formula, symmetry, theory, result
C15H10BrNO2, Cc, r2SCAN+rVV10 shifted to the HSE06 gap, static index of refraction (electronic only) 1.83; electronic dielectric constant 3.35; refractive index at a wavelength of 589 nm 1.90; Δn (long-wavelength limit) 0.378; birefringence Δn at 589 nm 0.471; Abbe's number 15
HgGd, Pm-3m, r2SCAN, absolute value of the spin moment μS at the Gd site (SOC included) 7.31 μ_B; total spin magnetic moment with spin-orbit coupling 7.73 μB per formula unit
Zn2FeLa2Ge4, I4/mmm, r2SCAN, stiffness matrix element C11 138 GPa; stiffness matrix element C12 48.5 GPa; stiffness matrix element C13 45.4 GPa; stiffness matrix element C33 153 GPa; stiffness matrix element C44 37.8 GPa; stiffness matrix element C66 41.5 GPa
CsCaTmCl6, P312, r2SCAN+rVV10, 5p-projected electron count per Cs site in the occupied bands 6.0; normalized first moment of the occupied Cs 5p projected density of states about the VBM -5.37 eV; 5d-projected electron count per Tm site in the occupied bands 1.7; 3p-projected electron count per Cl site in the occupied bands 5.6; normalized first moment of the occupied Cl 3p projected density of states about the VBM -0.81 eV